Computed values

monolayer SnS on Pd(100) by r²SCAN+rVV10 with HSE06 band edges (remark: the sheet didn't stay whole; this method failed a lab check: a barrier's change between two contacts, against spectra) → n-type barrier height 0.853 eV, p-type barrier height 1.285 eV
Ir (111) bonded to fluorite-structured CaF2 (110) by r²SCAN+rVV10 with HSE06 band edges → n-type barrier height 5.25 eV